tetragonal SrZn₂InGa [I4mm, No. 107], neutral Zn_Sr, periodic cell with 25 atoms | HSE06 | density of states within about 0.4 eV of the Fermi level 0.304 states/eV per atom
hexagonal WRh₃ [P6₃/mmc, No. 194], Hf_W, 1 in every 6 substituted | MGGAC (remark: doubtful: the average over energy may be far from the value at the Fermi level itself, and can even change the other way) | density of states within about 0.4 eV of the Fermi level 0.683 states/eV per atom